Calculated properties

Formula & Space group & System & Functional & Remark & Result \\
\hline
amorphous In-Ga-Zn oxide (In:Ga:Zn = 1:1:2) & - & O atom (bonded to 1 In and 3 Zn; 2.80 Å from the defect) at interstitial H (charge -1; as H on metal; nearest metals Zn at 1.8 Å, In at 1.9 Å, Zn at 2.9 Å, Ga at 3.0 Å and Zn at 3.2 Å) & HSE06 on r2SCAN geometries & such values missed their lab check; a learned potential made the glass; usually not the lowest form at this charge; the sign means little, as η is near 1 & nuclear quadrupole coupling constant C_Q of ¹⁷O -4.02 MHz \\
ligand-exchange reaction Ir(acac)(CO)$_2$ + SiH$_2$Cl$_2$ → IrCl(CO)$_2$ + SiH$_2$ClOC(CH$_3$)(CHC(CH$_3$)(O)) in the gas phase & - & acac: acetylacetonate & transition-state theory with Eckart tunneling on ωB97M-V//ωB97X-D3(BJ) & not checked against measurements & log10 of the reaction efficiency k/k$_{coll}$ at 100 °C in the high-pressure limit -17.3; log10 of the reaction efficiency k/k$_{coll}$ at 200 °C in the high-pressure limit -14.9; log10 of the reaction efficiency k/k$_{coll}$ at 300 °C in the high-pressure limit -13.3; log10 of the reaction efficiency k/k$_{coll}$ at 400 °C in the high-pressure limit -12.1 \\
wurtzite-structure AlN with 4.17% of its cation sites occupied by Gd & - & fully relaxed, single Al$_{46}$Gd$_2$N$_{48}$ SQS, single domain & LDA & not checked against measurements & e33 1.69 C/m²; e31 -0.67 C/m²; e15 -0.39 C/m²; effective e$_{31}$ of a clamped film -1.24 C/m² \\
amorphous indium gallium zinc oxide with an atomic ratio of In:Ga:Zn = 1:2:1 & - & Ga atom (neighbours O at 1.87, 1.90, 1.92, 2.01 and 2.02 Å; nearest metal Ga at 2.88 Å; 5.08 Å from the defect) at an O vacancy (charge +1; the missing O was bonded to 1 In, 2 Ga and 1 Zn; nearest metals Ga at 1.8 Å, In at 2.4 Å, Ga at 2.4 Å, Zn at 2.4 Å and Ga at 3.5 Å) & LAK on r2SCAN geometries & not checked against measurements; a learned potential made the glass; the isotropic part lacks core polarization; this form is never the stable one in HSE06 & ⁶⁹Ga isotropic HFC constant 48.4 MHz; principal ⁶⁹Ga hyperfine coupling constant of smallest magnitude 46.4 MHz; ⁶⁹Ga hyperfine tensor eigenvalue of second-largest magnitude 46.6 MHz; ⁶⁹Ga HFC tensor principal value of greatest magnitude 52.3 MHz \\
gaseous BMe2(OSiH3) & - & name: dimethyl(siloxy)borane & ωB97M-V//ωB97X-D3(BJ) & - & cation energy change on optimisation from the neutral molecule's geometry -0.81 eV \\
Cl-passivated Si(100)-2×1 with each dimer atom bonded to one Cl & - & reaction MoO2Cl2 → MoO2Cl2(Cl)* (in which the surface's Si-Cl bond parts, with what it took from the surface in brackets), cell footprint 1.18 nm² & optB88-vdW//r2SCAN+rVV10 & r2SCAN+rVV10 missed its lab check on barriers & barrier height measured from the adsorbed state 0.46 eV; E$_{TS}$ − E(separated reactants) 0.07 eV \\
monoclinic hafnium dioxide & P2$_1$/c & $\mathrm{C_{O}}$, charge +1, spin 1/2, on the O site with 3 Hf at a mean 2.08 Å, about C1 symmetry, nucleus: Hf with 6 O at 2.07 to 2.25 Å and 1 C at 2.20 Å, 2.2 Å from the atom with the most spin & r2SCAN on HSE06 geometries & - & ∫(ρ↑ − ρ↓) dV over the atom's Voronoi cell 0.015 electrons \\
diamond-cubic germanium & Fd-3m & ($\mathrm{B_{Ge}}$ + $\mathrm{V_{Ge}}$) complex, at the measured lattice, charge 0, spin 1/2, about Cs symmetry, nucleus: Ge with 4 Ge at 2.45 to 2.48 Å, 5.95 Å from the atom with the most spin, mean of 2 alike & HSE06 & sensitive to the k-mesh; rough, as it's sensitive to the k-mesh; the isotropic part lacks core polarization & isotropic ⁷³Ge hyperfine constant -17.7 MHz; b(⁷³Ge) (hyperfine tensor with A∥ = a + 2b) -1.36 MHz \\
α-cristobalite SiO$_2$(101) at a single-silanol coverage of 4.9 groups/nm² & - & etch step (*O)3Sn(OH) + HF(g) → (*O)3SnF + H2O(g) (HF replacing OH; Sn in place of the reacting Si atom), computational cell spanning 1.63 nm² in the surface plane & r2SCAN+rVV10 & the saddle covers only a later part of the step; charges from the smooth valence density & AIM atomic charge of the reacting Sn at the TS geometry 2.56 e; AIM atomic charge of the reacting O at the TS geometry -1.33 e; AIM atomic charge of the reacting F at the TS geometry -0.70 e; AIM atomic charge of the reacting H at the TS geometry 0.67 e \\
gas-phase dissociation AlMeCl2 → AlCl2 + CH3 & - & - & B2GP-PLYP-D3(BJ)//ωB97X-D3(BJ) & not checked against measurements & bond strength (BDE, 0 K) 3.49 eV \\
wz-GaN:Mg,Nb with 33.3% Mg and 16.7% Nb as percentages of all cation sites & - & relaxed lattice parameters and positions (zero stress), one Ga$_{24}$Mg$_{16}$Nb$_8$N$_{48}$ SQS, no configurational averaging & HSE06 & not checked against measurements & a-axis lattice constant 3.305 Å; unit-cell dimension along the c axis 5.202 Å \\
rutile (110) TiO$_2$/HfO$_2$ SL & - & alternating 2 and 2 cation layers, zero stress, space group P-1, ideal rutile axes with a ≤ b & PBEsol on r2SCAN+rVV10 geometries & this method missed its lab check & optical dielectric constant ε$_{opt}$ (E ∥ a) 5.37; clamped-ion permittivity along the b axis 5.33; high-frequency dielectric constant along c 6.32 \\
gas-phase dissociative electron attachment e⁻ + SiCl(NHMe) → SiCl + NHMe⁻ & - & - & r2SCAN-D4//ωB97X-D3(BJ) & not checked against measurements & thermochemical threshold E$_{th}$(0 K) 3.82 eV \\
hydroxylated bixbyite In2O3(111), with 3.4 bridging OH per nm² & - & O atom (in CH3O3S; bonded to S, and to In of the surface; one of 3 alike) of the adsorbed product of the step OH* + MeSO3H → O3SMe* + H2O, coverage 0.56 per nm² & r2SCAN on r2SCAN+rVV10 geometries & the product may have lower forms & ground-state QTAIM charge of O -1.36 e; atoms-in-molecules (AIM) charge on O with the core vacancy present and its charge counted -0.78 e; increase in the adsorbate's Bader electron population with the core hole (an overestimate of the charge transfer) 0.17; highest minus lowest initial-state O 1s core-level shift (CLS) among like atoms 0.10 eV \\
amorphous InGaZnO$_4$ quenched at 3 K/ps & - & O atom (neighbours Ga at 1.84 Å (which has 4 O), Zn at 1.94 Å (4 O), In at 2.09 Å (5 O); 2.54 Å from the defect) at interstitial H (charge 0; as H on metal; nearest metals Zn at 1.8 Å, Ga at 2.7 Å, Zn at 2.8 Å, Ga at 3.1 Å and Ga at 3.2 Å) & HSE06 on r2SCAN geometries & a learned potential made the glass; this form is never the stable one in HSE06 & atomic s spin population ρ$_s$ in the PAW sphere 0.005 electrons; p component of the local spin magnetization in the PAW sphere 0.040 electrons \\
gaseous Mo(CO)2(N2) & - & name: dicarbonyl(dinitrogen)molybdenum & ωB97X-D3(BJ) & - & distance from the molybdenum centre to a ligand carbon atom 1.897 Å; distance from the molybdenum centre to a ligand nitrogen atom 1.991 Å; θ(C–Mo–C) 85 deg; smallest C–Mo–N bond angle 90 deg; largest carbon–molybdenum–nitrogen bond angle 91 deg \\